PBEsol on HSE06 bands+SOC predicts that AlAs (uniaxially strained by +0.5% along [111]) has an electron mobility at 300 K (mean over directions) of 458.3 cm²/(V s), an electron mobility at 300 K (along the stress) of 477.2 cm²/(V s), an electron mobility at 300 K (across the stress, on average) of 448.8 cm²/(V s), a hole mobility at 300 K (mean over directions) of 205.8 cm²/(V s), a hole mobility at 300 K (along the stress) of 119.8 cm²/(V s) and a hole mobility at 300 K (across the stress, on average) of 248.9 cm²/(V s). When unstrained AlAs (F-43m) is measured, the hole mobility is 105 cm²/(V s) (300 K, Hall mobility, relatively pure samples). When unstrained AlAs (zincblende, F-43m) is measured, the electron mobility is 294 cm²/(V s) (300 K, drift mobility).
GW (G0W0 from PBE) predicts that GaAs has a calculated band gap of 1.29 eV. Experimentally, it has a band gap of 1.43 eV (zincblende).